DFT results

HISS predicts that VTi2HfO8 (Cm) has a theoretical widest gap near the Fermi level of 4.011 eV, a theoretical gap between filled and empty levels of 4.011 eV and a largest spin moment on one atom of 0.808 μB.

HISS gives Fe_Nb in a sheet of NbTe2 (niobium ditelluride) (site fraction 1/12) (remark: doubtful: the cells may be in different spin or electronic states, so their differences needn't come from the stated change) a theoretical widest gap near the Fermi level of 0.513 eV, a theoretical gap between filled and empty levels of 0.513 eV and a net spin moment of the cell of 9 μB.

r²SCAN+rVV10 gives Ti_V (site 1 of 3) in Rh4RuV3 (Amm2) (site fraction 1/12) (remark: doubtful: the cells may be in different spin or electronic states, so their differences needn't come from the stated change) a density of states within about 0.4 eV of the Fermi level of 0.817 states/eV per atom and a net spin moment of the cell of 8.884 μB.

SOGGA predicts that Zr_Hf in TaHfN2 (P-3m1) (site fraction 1/9) has a density of states within about 0.4 eV of the Fermi level of 0.406 states/eV per atom.

r2SCAN meta-GGA predicts that Ti_Co in CoSn2 (cobalt distannide) (I4/mcm) (site fraction 1/8) has a density of states within about 0.4 eV of the Fermi level of 0.567 states/eV per atom.

DFT (PBEsol) gives Fe12CoNi3 (Pm-3m) an energy of mixing from Fe3Co and Fe3Ni in the Fm-3m structure of -2.530 meV/atom, a shear modulus (Hill average) of 88.71 GPa, a Young's modulus (Hill average) of 232.5 GPa, a highest zone-centre vibration of the computed cell of 312.5 cm⁻¹, a Poisson's ratio (Hill average) of 0.310 and a longitudinal speed of sound in a polycrystal of 6.173 km/s.

SevenNet-l3i5 (machine-learned potential) gives VTaSi (P-62m) a shear modulus (Hill average) of 83.82 GPa, a Young's modulus (Hill average) of 221.0 GPa, an elastic constant C11 of 309.2 GPa, an elastic constant C12 of 144.4 GPa, an elastic constant C13 of 166.1 GPa and an elastic constant C33 of 258.0 GPa.

Experimentally, BiFeO3 (perovskite, R3c) has an ordered moment of 3.7 μB (for Fe, neutron diffraction). WC predicts that BiFeO3 (BFO) (R-3c) has a density of states within about 0.4 eV of the Fermi level of 0.560 states/eV per atom, a spin polarisation near the Fermi level of -52.31 % and a largest spin moment on one atom of 3.363 μB.